{"formula": "EuPtH3", "sg": "Pm-3m", "xc": "r²SCAN", "formation energy from the elements [eV atom⁻¹]": -0.64}
{"formula": "K₃GdF₆", "sg": "P2₁/c", "xc": "r²SCAN", "density ρ [g/cm3]": 3.42, "decomposition energy (negative if stable) [meV per atom]": 33, "cohesive energy (E_coh) [eV atom⁻¹]": 4.71}
{"formula": "PH₂F₃", "sg": "Cm", "xc": "r²SCAN+D4", "formation energy from the elements [eV atom⁻¹]": -1.72}
{"formula": "GaSeCl", "sg": "Pnnm", "xc": "GGA-PBE", "atomic volume [A^3/atom]": 30.6}